First-principles data

| compound | symmetry | system | functional | computed energy gap between occupied and unoccupied states [eV] |
|---|---|---|---|---|
| Cd2Hg3S3Se2 | Imm2 | substitutional Sb impurity at the Se site (site 2 of 2), 1 out of 6 | DFT (PBEsol) | 0.000 |
| SnGeSi14 | R3m | neutral Si vacancy (site 14 of 14), 48-atom cell | HSE06 hybrid DFT | 0.000 |